When one impact of a neutral 15 eV He atom on bare W(100) (incident along the normal, on a line that passes 0.42 Å from W at the top and 1.76 Å from W 1.5 Å below the top, slab at 0 K, depths below the host's highest atom, negative above it) is calculated with r2SCAN molecular dynamics (remark: one trajectory, not a mean), the ΔE$_{pot}$(t = 72.6 fs) is 0.71 eV.

We ran r2SCAN molecular dynamics on the recoil ejection of Cl from the surface of β-Si3N4(0001) with 6.0 NH2 and 6.0 NH per nm², then modified (NH2 replaced by Cl: 0.7 per nm²) (kick along the outward normal to the Cl atom, which has 1 Cl-Si bond to the surface and lies 0.48 Å below the highest atom, 1.50 nm² cell at 0 K, one trajectory after a recoil of 6.45 eV) (remark: the fragment may still share charge with the slab where its flight was stopped) and found that its ΔE$_{pot}$(t = 8.8 fs) is 0.74 eV, its ΔE$_{pot}$(t = 19.3 fs) is 1.83 eV, its ΔE$_{pot}$(t = 29.8 fs) is 2.58 eV, its ΔE$_{pot}$(t = 40.3 fs) is 3.03 eV and its ΔE$_{pot}$(t = 52.3 fs) is 3.31 eV.